First-principles data

formula, symmetry, method, vibrational free energy (50 K) [meV/atom], vibrational free energy (100 K) [meV/atom], vibrational free energy (200 K) [meV/atom], vibrational free energy (298 K) [meV/atom], vibrational free energy (600 K) [meV/atom], vibrational free energy (1000 K) [meV/atom]
Cd4TeSe2S, No. 121, r2SCAN+rVV10, 22, 15, -12, -51, -214, -489